Simulation summary

DFT (r2SCAN) gives Be4Se3O (space group Amm2) a ρ of 4.026 g cm⁻³, a nearest-neighbor distance averaged over all atoms of 1.952 angstrom, an a of 3.463 angstrom, a b of 8.531 angstrom, a lattice constant c of 8.068 angstrom and an O-site bond length averaged over the 4 nearest neighbours of 1.820 angstrom. r2SCAN+D3(BJ) gives Hf$_{2}$Se$_{3}$Te (space group Cm, #8) a theoretical minimum direct band gap of 0.298 eV. DFT (r2SCAN) predicts that GaBiF$_{6}$ (space group R$\bar{3}$, #148) (+1% (11$\bar{2}$0) biaxial strain, out-of-plane dimension fixed) (remark: doubtful: it relaxed to a cell whose proportions differ from the given one's by over 8%) has a lowest q = 0 optical phonon frequency ν$_{opt}$ (minus sign if imaginary) of 110.7 cm⁻¹. PET-OMat-S (machine-learned potential) gives In$_{2}$Mg$_{2}$CaBa (space group P$\bar{3}$m1, #164) a lowest q = 0 optical phonon frequency ν$_{opt}$ (minus sign if imaginary) of 57.50 cm⁻¹. PET-OMat-S (machine-learned potential) gives Cd$_{2}$NaCsP$_{2}$ (space group P$\bar{3}$m1, #164) an orientation-averaged phonon thermal conductivity at 300 K of 0.750 W/mK, a phonon thermal conductivity perpendicular to the c-axis at 300 K of 0.930 W/mK, a κ$_{L}$,c(300 K) of 0.390 W/mK and an isotopically pure lattice thermal conductivity κ$_{pure}$ at 300 K, averaged over x, y and z of 0.752 W/mK. hybrid DFT (HSE06) gives PdTi$_{2}$Si$_{2}$ (space group P4/mbm, #127) a theoretical bandgap energy of 0.0 eV. hybrid DFT (HSE06) predicts that Si$_{4}$GeSn$_{3}$ (space group P2, #3) (remark: doubtful) has a theoretical bandgap energy of 0.3 eV. SevenNet-l3i5 (machine-learned potential) predicts that Al$_{3}$GaSb$_{3}$As (space group Pmm2, #25) (under biaxial strain of +0.75% in the (100) plane) has an energy relative to the unstrained structure of 0.868 meV/atom and a mean in-plane stress (negative in compression) of 0.644 GPa. PET-MAD-S 1.6 (machine-learned potential) gives Al$_{4}$Ga$_{2}$PNAs$_{4}$ (space group Cm, #8) (+3% [001]/[010] shear strain) a lowest q = 0 optical phonon frequency ν$_{opt}$ (minus sign if imaginary) of 82.71 cm⁻¹. PBEsol+D3(BJ) gives MgIn2SnAs4 (space group I-42m) (at 0.5 GPa) an atomic volume of 27 Å³/atom. PET-OMAD-S (machine-learned potential) gives Cd2Hg2ZnS5 (space group R3m) (+0.75% biaxial strain in the (0001) plane) an atomic volume of 24 Å³/atom. v2-sregTM gives Ga$_{2}$ZnCu$_{3}$ (space group P4/mmm, #123) a density of states within about 0.2 eV of the Fermi energy of 0.233 states/eV per atom.